First-principles data

C18H10F2N2O4 (No. 2), under 2 GPa
functional: r2SCAN+D3(BJ)
remark: doubtful: two programs disagree under rVV10
smallest first-neighbour distance of fluorine: 1.340 Å
distance from F to its farthest first-shell neighbor: 1.340 Å

Rh4Sb4SeS3 (No. 146)
functional: HSE06
calculated band gap: 1.4 eV